Simulation summary

the tetragonal (P42/nmc) phase of HfO2 doped with Cr on 6.25% of cation sites, with 1.56% of the O sites vacant for charge compensation (fully relaxed, single Hf30Cr2O63 SQS) was studied in HSE06 (remark: not checked against measurements; the tetragonal cell is distorted, and is tetragonal only on average), where its shortest cell edge in the pseudocubic setting equals 5.063 Å, its second-longest pseudocubic lattice parameter equals 5.080 Å and its longest pseudocubic lattice constant equals 5.229 Å.

Within r2SCAN, vacancy-compensated Y-doped HfO2 (monoclinic, P21/c) with 6.25% Y on cation sites and 1.56% vacancies on O sites (in-plane cell vectors of the polar phase's (001) plane scaled by 0% biaxial strain, own orientation of lowest energy, one special quasi-random Hf30Y2O63 cell) (remark: not checked against measurements) is found to have a shortest cell edge in the pseudocubic setting of 5.046 Å, a second-longest pseudocubic lattice parameter of 5.261 Å and a longest pseudocubic lattice constant of 5.295 Å.

calcium-doped ZrO2, antipolar orthorhombic phase (Pbca), 3.12% of cation sites doped, 1.56% of oxygen sites vacant as compensation (in-plane cell vectors of the polar phase's (111) plane scaled by +1% biaxial strain, own orientation of lowest energy, one special quasi-random Zr31CaO63 cell) was studied in LDA (remark: not checked against measurements), where its shortest cell edge in the pseudocubic setting equals 5.024 Å, its second-longest pseudocubic lattice parameter equals 5.068 Å and its longest pseudocubic lattice constant equals 5.240 Å.

Within PBEsol, vacancy-compensated Mg-doped Pca2₁ Hf0.5Zr0.5O2, Mg on 3.12% of cation sites and vacancies on 1.56% of O sites (in-plane cell vectors of the polar phase's (111) plane scaled by +1% biaxial strain, own orientation of lowest energy, one special quasi-random Zr16Hf15MgO63 cell) (remark: not checked against measurements) is found to have a shortest cell edge in the pseudocubic setting of 5.059 Å, a second-longest pseudocubic lattice parameter of 5.080 Å and a longest pseudocubic lattice constant of 5.258 Å.

the tetragonal (P42/nmc) phase of ZrO2 doped with Al on 6.25% of cation sites, with 1.56% of the O sites vacant for charge compensation (in-plane cell vectors of the polar phase's (111) plane scaled by -2% biaxial strain, own orientation of lowest energy, one special quasi-random Zr30Al2O63 cell) was studied in r2SCAN+rVV10 (remark: not checked against measurements), where its shortest cell edge in the pseudocubic setting equals 5.053 Å, its second-longest pseudocubic lattice parameter equals 5.061 Å and its longest pseudocubic lattice constant equals 5.211 Å.

antipolar o-HfO2 (Pbca) with Ce substituted at 6.25% of the cation sites (in-plane cell vectors of the polar phase's (111) plane scaled by -1% biaxial strain, own orientation of lowest energy, one special quasi-random Hf30Ce2O64 cell) was studied in LDA (remark: not checked against measurements), where its shortest cell edge in the pseudocubic setting equals 4.972 Å, its second-longest pseudocubic lattice parameter equals 5.008 Å and its longest pseudocubic lattice constant equals 5.173 Å.

Within LDA, tetragonal Hf0.5Zr0.5O2 in P42/nmc with Gd at 6.25% and Ge at 3.12% of the cation sites and O vacancies at 1.56% of the O sites for charge neutrality (fully relaxed, single Zr15Hf14Gd2GeO63 SQS) (remark: not checked against measurements) is found to have a shortest cell edge in the pseudocubic setting of 5.042 Å, a second-longest pseudocubic lattice parameter of 5.043 Å and a longest pseudocubic lattice constant of 5.092 Å.

vacancy-compensated Zn-doped Hf0.5Zr0.5O2 (monoclinic, P21/c) with 3.12% Zn on cation sites and 1.56% vacancies on O sites (in-plane cell vectors of the polar phase's (001) plane scaled by +2% biaxial strain, own orientation of lowest energy, one special quasi-random Zr16Hf15ZnO63 cell) was studied in r2SCAN (remark: not checked against measurements), where its shortest cell edge in the pseudocubic setting equals 5.148 Å, its second-longest pseudocubic lattice parameter equals 5.150 Å and its longest pseudocubic lattice constant equals 5.366 Å.

Within PBEsol, HfO2 in the polar orthorhombic Pca2_1 phase (polar-phase (111) in-plane lattice, ε_∥ = +1%, this phase in its lowest-energy epitaxial orientation) (remark: not checked against measurements) is found to have a shortest cell edge in the pseudocubic setting of 5.038 Å, a second-longest pseudocubic lattice parameter of 5.057 Å and a longest pseudocubic lattice constant of 5.253 Å.

Within r2SCAN, non-polar orthorhombic (Pbcn) HfO2 with Ce on 12.5% of the cation sites, with the dopants filling adjacent cation planes in turn, normal to the polar phase's c axis (Hf28Ce4O64 supercell, zero stress) is found to have a shortest cell edge in the pseudocubic setting of 4.989 Å, a second-longest pseudocubic lattice parameter of 5.253 Å and a longest pseudocubic lattice constant of 5.723 Å.

HfO2 with the monoclinic P21/c structure and 6.25% cationic substitution by C (fully relaxed, single Hf30C2O64 SQS) was studied in PBEsol (remark: not checked against measurements), where its shortest cell edge in the pseudocubic setting equals 5.128 Å, its second-longest pseudocubic lattice parameter equals 5.140 Å and its longest pseudocubic lattice constant equals 5.289 Å.

Within PBEsol, m-phase ZrO2 (P21/c) containing yttrium at 6.25% and tantalum at 6.25% of all cations (in-plane cell vectors of the polar phase's (001) plane scaled by 0% biaxial strain, own orientation of lowest energy, one special quasi-random Zr28Y2Ta2O64 cell) (remark: not checked against measurements) is found to have a shortest cell edge in the pseudocubic setting of 5.059 Å, a second-longest pseudocubic lattice parameter of 5.260 Å and a longest pseudocubic lattice constant of 5.286 Å.

P21/c ZrO2 co-doped with 12.5% La on the cation sublattice and 6.25% F on the anion sublattice (fully relaxed, single Zr28La4O60F4 SQS) was studied in PBEsol (remark: not checked against measurements), where its shortest cell edge in the pseudocubic setting equals 5.238 Å, its second-longest pseudocubic lattice parameter equals 5.239 Å and its longest pseudocubic lattice constant equals 5.390 Å.

Within r2SCAN+rVV10, P21/c Hf0.5Zr0.5O2 (in-plane cell vectors of the polar phase's (001) plane scaled by 0% biaxial strain, own orientation of lowest energy, one special quasi-random Hf16Zr16O64 cell) (remark: not checked against measurements) is found to have a shortest cell edge in the pseudocubic setting of 5.040 Å, a second-longest pseudocubic lattice parameter of 5.250 Å and a longest pseudocubic lattice constant of 5.259 Å.

vacancy-compensated Sc-doped Pca2₁ ZrO2, Sc on 6.25% of cation sites and vacancies on 1.56% of O sites (in-plane cell vectors of the polar phase's (111) plane scaled by 0% biaxial strain, own orientation of lowest energy, one special quasi-random Zr30Sc2O63 cell) was studied in PBEsol (remark: not checked against measurements), where its shortest cell edge in the pseudocubic setting equals 5.053 Å, its second-longest pseudocubic lattice parameter equals 5.081 Å and its longest pseudocubic lattice constant equals 5.244 Å.

monoclinic (P21/c) ZrO2 with uncompensated vacancies on 1.56% of the O sites (clamped to the polar phase's (111) plane at +2% biaxial strain, in its own lowest orientation, Zr32O63 cell) was studied in LDA (remark: not checked against measurements), where its shortest cell edge in the pseudocubic setting equals 4.919 Å, its second-longest pseudocubic lattice parameter equals 5.060 Å and its longest pseudocubic lattice constant equals 5.301 Å.

tetragonal (P42/nmc) HfO2 with La on 6.25% of the cation sites, compensating vacancies on 1.56% of the O sites and uncompensated vacancies on 3.12% of the O sites (stress-free, one quasi-random Hf30La2O61 cell) was studied in r2SCAN (remark: not checked against measurements; the tetragonal cell is distorted, and is tetragonal only on average), where its shortest cell edge in the pseudocubic setting equals 5.120 Å, its second-longest pseudocubic lattice parameter equals 5.125 Å and its longest pseudocubic lattice constant equals 5.166 Å.

Within PBEsol, antipolar ZrO2 (orthorhombic, Pbca, No. 61) with cation-site occupancies of 12.5% Y and 6.25% Ti and a compensating O-site vacancy fraction of 3.12% (fully relaxed, single Zr26Y4Ti2O62 SQS) (remark: not checked against measurements) is found to have a shortest cell edge in the pseudocubic setting of 5.056 Å, a second-longest pseudocubic lattice parameter of 5.115 Å and a longest pseudocubic lattice constant of 5.248 Å.

tetragonal HfO2 in P42/nmc with Al at 6.25% and Sc at 6.25% of the cation sites and O vacancies at 3.12% of the O sites for charge neutrality (fully relaxed, single Hf28Al2Sc2O62 SQS) was studied in r2SCAN+rVV10 (remark: not checked against measurements; the tetragonal cell is distorted, and is tetragonal only on average), where its shortest cell edge in the pseudocubic setting equals 5.043 Å, its second-longest pseudocubic lattice parameter equals 5.061 Å and its longest pseudocubic lattice constant equals 5.129 Å.

Within r2SCAN+rVV10, tetragonal HfO2 in P42/nmc with Al at 6.25% and Y at 6.25% of the cation sites and O vacancies at 3.12% of the O sites for charge neutrality (fully relaxed, single Hf28Al2Y2O62 SQS) (remark: not checked against measurements; the tetragonal cell is distorted, and is tetragonal only on average) is found to have a shortest cell edge in the pseudocubic setting of 5.076 Å, a second-longest pseudocubic lattice parameter of 5.081 Å and a longest pseudocubic lattice constant of 5.134 Å.

non-polar orthorhombic (Pbcn) HfO2 with Zr on 50% of the cation sites, with the dopants filling adjacent cation planes in turn, normal to the polar phase's a axis (Hf16Zr16O64 supercell, zero stress) was studied in r2SCAN+rVV10, where its shortest cell edge in the pseudocubic setting equals 4.950 Å, its second-longest pseudocubic lattice parameter equals 5.205 Å and its longest pseudocubic lattice constant equals 5.696 Å.

aluminum-doped HfO2, antipolar orthorhombic phase (Pbca), 6.25% of cation sites doped, 1.56% of oxygen sites vacant as compensation (in-plane cell vectors of the polar phase's (111) plane scaled by +1% biaxial strain, own orientation of lowest energy, one special quasi-random Hf30Al2O63 cell) was studied in LDA (remark: not checked against measurements), where its shortest cell edge in the pseudocubic setting equals 4.967 Å, its second-longest pseudocubic lattice parameter equals 4.992 Å and its longest pseudocubic lattice constant equals 5.169 Å.

antipolar o-Hf0.5Zr0.5O2 (Pbca) with Ce substituted at 6.25% of the cation sites (in-plane cell vectors of the polar phase's (111) plane scaled by -3% biaxial strain, own orientation of lowest energy, one special quasi-random Hf15Zr15Ce2O64 cell) was studied in LDA (remark: not checked against measurements), where its shortest cell edge in the pseudocubic setting equals 4.955 Å, its second-longest pseudocubic lattice parameter equals 4.987 Å and its longest pseudocubic lattice constant equals 5.147 Å.

Within r2SCAN, monoclinic (P21/c) ZrO2 with N on 3.12% of the anion sites and compensating vacancies on 1.56% of the O sites (clamped to the polar phase's (111) plane at 0% biaxial strain, in its own lowest orientation, Zr32O61N2 cell) (remark: not checked against measurements; the monoclinic phase is strongly distorted) is found to have a shortest cell edge in the pseudocubic setting of 5.112 Å, a second-longest pseudocubic lattice parameter of 5.204 Å and a longest pseudocubic lattice constant of 5.421 Å.

Within HSE06, tetragonal Hf0.5Zr0.5O2 in P42/nmc with La at 6.25% and Al at 6.25% of the cation sites and O vacancies at 3.12% of the O sites for charge neutrality (fully relaxed, single Hf14Zr14La2Al2O62 SQS) (remark: not checked against measurements; the tetragonal cell is distorted, and is tetragonal only on average) is found to have a shortest cell edge in the pseudocubic setting of 5.115 Å, a second-longest pseudocubic lattice parameter of 5.124 Å and a longest pseudocubic lattice constant of 5.164 Å.

antipolar orthorhombic (Pbca) HfO2 with V on 12.5% of the cation sites and N on 6.25% of the anion sites (stress-free, one quasi-random Hf28V4O60N4 cell) was studied in PBEsol (remark: not checked against measurements), where its shortest cell edge in the pseudocubic setting equals 4.951 Å, its second-longest pseudocubic lattice parameter equals 5.023 Å and its longest pseudocubic lattice constant equals 5.180 Å.

Within r2SCAN, non-polar orthorhombic (Pbcn) HfO2 with Mg on 3.12% of the cation sites and compensating vacancies on 1.56% of the O sites (clamped to the polar phase's (001) plane at -1% biaxial strain, in its own lowest orientation, one quasi-random Hf31MgO63 cell) (remark: not checked against measurements) is found to have a shortest cell edge in the pseudocubic setting of 4.977 Å, a second-longest pseudocubic lattice parameter of 5.187 Å and a longest pseudocubic lattice constant of 5.684 Å.

Within LDA, antipolar orthorhombic (Pbca) HfO2 with Ca on 3.12% of the cation sites and compensating vacancies on 1.56% of the O sites (clamped to the polar phase's (111) plane at -2% biaxial strain, in its own lowest orientation, one quasi-random Hf31CaO63 cell) (remark: not checked against measurements) is found to have a shortest cell edge in the pseudocubic setting of 4.925 Å, a second-longest pseudocubic lattice parameter of 4.989 Å and a longest pseudocubic lattice constant of 5.145 Å.

vacancy-compensated Sr-doped Hf0.5Zr0.5O2 (monoclinic, P21/c) with 9.38% Sr on cation sites and 4.69% vacancies on O sites (fully relaxed, single Zr15Hf14Sr3O61 SQS) was studied in HSE06 (remark: not checked against measurements), where its shortest cell edge in the pseudocubic setting equals 5.178 Å, its second-longest pseudocubic lattice parameter equals 5.208 Å and its longest pseudocubic lattice constant equals 5.333 Å.

Within r2SCAN+rVV10, polar orthorhombic (Pca21) Hf0.5Zr0.5O2 with Gd on 6.25% of the cation sites and compensating vacancies on 1.56% of the O sites (clamped to the polar phase's (111) plane at -2% biaxial strain, in its own lowest orientation, one quasi-random Hf15Zr15Gd2O63 cell) (remark: not checked against measurements) is found to have a shortest cell edge in the pseudocubic setting of 5.036 Å, a second-longest pseudocubic lattice parameter of 5.065 Å and a longest pseudocubic lattice constant of 5.218 Å.

Al/Ta co-doped tetragonal HfO2 (P42/nmc) with 3.12% Al and 3.12% Ta on the cation sites (fully relaxed, single Hf30AlTaO64 SQS) was studied in r2SCAN (remark: not checked against measurements; the tetragonal cell is distorted, and is tetragonal only on average), where its shortest cell edge in the pseudocubic setting equals 5.057 Å, its second-longest pseudocubic lattice parameter equals 5.087 Å and its longest pseudocubic lattice constant equals 5.245 Å.

Sc/Nb co-doped tetragonal Hf0.5Zr0.5O2 (P42/nmc) with 12.5% Sc and 12.5% Nb on the cation sites (fully relaxed, single Hf12Zr12Sc4Nb4O64 SQS) was studied in HSE06 (remark: not checked against measurements; the tetragonal cell is distorted, and is tetragonal only on average), where its shortest cell edge in the pseudocubic setting equals 5.058 Å, its second-longest pseudocubic lattice parameter equals 5.061 Å and its longest pseudocubic lattice constant equals 5.215 Å.